r2SCAN+rVV10 predicts that K3NpSc2Se6 [C2/m] has a Se 4p orbital occupancy per atom of 4.9 and a VBM-referenced center of mass of the occupied Se 4p partial DOS of -2.85 eV.

r²SCAN predicts that AlF6Fr2 [Fm-3m] has an Al 3p orbital occupancy per atom of 0.5, a VBM-referenced center of mass of the occupied Al 3p partial DOS of -2.87 eV, a F 2p orbital occupancy per atom of 5.6 and a VBM-referenced center of mass of the occupied F 2p partial DOS of -1.36 eV.

r2SCAN+rVV10 gives Cs2US2Cl2 [I4/mmm] a Cs 5p orbital occupancy per atom of 6.0, a VBM-referenced center of mass of the occupied Cs 5p partial DOS of -8.53 eV, a U 6d orbital occupancy per atom of 2.3, a U 5f orbital occupancy per atom of 2.9, a VBM-referenced center of mass of the occupied U 5f partial DOS of -0.75 eV and a S 3p orbital occupancy per atom of 4.6.

r2SCAN+U gives Ba2CoO6Sb [C2/m] a Ba 5p orbital occupancy per atom of 5.9, a VBM-referenced center of mass of the occupied Ba 5p partial DOS of -10.71 eV, a Co 3d orbital occupancy per atom of 7.0, a VBM-referenced center of mass of the occupied Co 3d partial DOS of -3.35 eV, a Sb 5s orbital occupancy per atom of 0.7 and a VBM-referenced center of mass of the occupied Sb 5s partial DOS of -7.93 eV.

r²SCAN predicts that FeB-type LaSi [Pnma] has a La 5d orbital occupancy per atom of 2.2, an occupied La 5d band centre relative to EF of -1.96 eV, a La 4f orbital occupancy per atom of 0.1, an occupied La 4f band centre relative to EF of -1.63 eV, a Si 3p orbital occupancy per atom of 2.8 and an occupied Si 3p band centre relative to EF of -2.71 eV.

r2SCAN+U gives Ce2F12Rb5 [C2/m] a Ce 4f orbital occupancy per atom of 0.9.

r2SCAN+rVV10 gives K2CeScS4 [P2/m] a S 3p orbital occupancy per atom of 4.9 and a VBM-referenced center of mass of the occupied S 3p partial DOS of -3.43 eV.

r2SCAN+U predicts that AgMo(SO4)2 [C2/m] has an Ag 4d orbital occupancy per atom of 10, a VBM-referenced center of mass of the occupied Ag 4d partial DOS of -0.93 eV, a Mo 4d orbital occupancy per atom of 4.0, a VBM-referenced center of mass of the occupied Mo 4d partial DOS of -2.85 eV, a S 3p orbital occupancy per atom of 1.2 and a VBM-referenced center of mass of the occupied S 3p partial DOS of -7.48 eV.